TiAu4 (C2/m, No. 12), Nb_Ti defect, 1-in-6 replacement by PET-OMat-S (machine-learned potential) -> substitution energy 1.27 eV
VCrB4 (Immm, No. 71) by MACE-MPA-0 (machine-learned potential) -> transverse speed of sound in a polycrystal 6.425 km/s, elastic Debye temperature 1071 K
tetragonal sodium thiophosphate by DFT-PBE -> mean electronic relative permittivity 4.079, long-wavelength refractive index (mean over directions) 2.019, birefringence (extraordinary less ordinary index) -0.010
Sb4Se3Te3 (Pm, No. 6), 2D form, 1-layer by MACE-MPA-0+D3(BJ) (machine-learned potential) -> formation energy -0.13 eV per atom
(110) MnPtSb surface (F-43m, No. 216), 8.8 Å thick film by DFT (r2SCAN) -> work function 4.59 eV
gallium arsenide (GaAs), (110)-oriented surface, 4.0 Å thick film by PBE+D3(BJ) -> calculated band gap 1.52 eV; vs expt.: bulk GaAs (F-43m): band gap = 1.42 eV (300 K)
Ge2Sn6PO15 (Pmm2) by hybrid DFT (HSE06) -> calculated widest gap near the Fermi level 1.006 eV, calculated gap between filled and empty levels 1.006 eV, largest spin moment on one atom 0.405 μB
MoCrO4 (Cmmm), (100) surface, 6.5 Å film by DFT-PBE (remark: not the ground state) -> mean distance to the nearest neighbour 1.871 Å, distance between the film's outermost nuclei 6.169 Å, shortest distance between two atoms 1.791 Å
Y3Al2InN6 (P3m1, No. 156) by hybrid DFT (HSE06) -> calculated band gap 2.23 eV
In6Al (C2/m, No. 12) by DFT-PBE -> formation energy 0.06 eV per atom
Mg3H2Cl4, (100)-oriented film, slab thickness of about 7 Å, indexed in the ordered cell, Cl atoms nearest the surface replaced with Br by HSE06@PBE -> electron affinity 2.72 eV
(11-20) MoRu surface (P-6m2, No. 187), 6.9 Å thick film by DFT (r2SCAN) -> surface energy 2.83 J/m²
hexagonal perovskite rubidium nickel chloride, neutral V_Rb defect, supercell of 30 atoms by DFT-PBE -> calculated widest gap near the Fermi level 1.117 eV, calculated gap between filled and empty levels 0.000 eV
SrAu5 (P6/mmm, No. 191), neutral V_Sr defect, supercell of 54 atoms by DFT (r2SCAN) -> density of states within about 0.4 eV of the Fermi level 0.311 states/eV per atom
Sc2InGaO6 (R3, No. 146), neutral V_O defect (site 2 of 2), 40-atom supercell, elemental reference states by DFT-PBE -> formation energy 4.27 eV
CsRbI2 (R-3m), (11-20) surface, 10.8 Å film by DFT-PBE -> mean distance to the nearest neighbour 3.677 Å, distance between the film's outermost nuclei 8.085 Å, shortest distance between two atoms 3.602 Å
(010) CrTiZrN3 surface (Imm2, No. 44), 8.8 Å thick film by DFT-PBE -> work function 3.05 eV
MgCd2Zn2Te5 (R3m), (11-20) surface, 4.5 Å film by DFT-PBEsol -> surface energy 0.25 J/m²
(100) PtPdGeSi surface (Pmn2_1, No. 31), 5.3 Å thick film by PW91 (remark: doubtful: it includes the strain energy of another functional's geometry) -> surface energy 1.23 J/m²
Ti3Co2NiSiGe2 (Pm, No. 6) by vdW-DF-cx (remark: doubtful: it includes the strain energy of another functional's geometry) -> formation energy -0.70 eV per atom
Sn2S3Te (P3m1, No. 156), neutral S_Sn defect (next to 6 S), supercell of 24 atoms by PBE+D3 -> density of states within about 0.4 eV of the Fermi level 0.281 states/eV per atom
HfZr4N5 (I4/m, No. 87), neutral V_Zr defect, 30-atom supercell, elemental reference states by DFT-PBEsol -> formation energy 3.01 eV
(010) AuCuSn8 surface (C222, No. 21), 6.1 Å thick film by DFT-PBE -> surface energy 0.27 J/m²
(010) SnGeSi4 surface (Imm2, No. 44), 6.0 Å film with H-terminated surfaces by HSE06@PBE -> electron affinity 2.87 eV
layered α-lithium aluminate, neutral V_Al defect, 64-atom supercell, elemental reference states by DFT (r2SCAN) -> formation energy 12.66 eV
Sc2YN3 (I4/mmm), (110) surface, 9.3 Å film by DFT-PBEsol -> surface energy 1.10 J/m²
CSiO4 (C2221) by DFT (r2SCAN) -> volume 10.1 Å³ per atom
wurtzite ZnTe (P63mc), (11-20) surface, 6.4 Å film by DFT (LDA) -> ionization energy 5.63 eV; vs expt.: ZnTe (phase not stated): ionisation energy = 5.76 eV (photothreshold)
(010) Ni3AgZn4 surface (Cmmm, No. 65), 12.0 Å thick film by DFT-PBEsol -> work function 4.53 eV
InGaSeTe (R3m, No. 160) by PBE+D3(BJ) -> formation energy -0.34 eV per atom
W2Se3Te (C2/m), sheet, 2 layers by PBE+D3(BJ) -> cleavage energy 0.59 J/m²
Hf2ZrPtS8 (P-1) by PBE+D3(BJ) (remark: doubtful: the cell and its end members may not have kept one structure) -> energy of mixing from HfPtS4 and HfZrS4 in the C2/m structure 32.24 meV/atom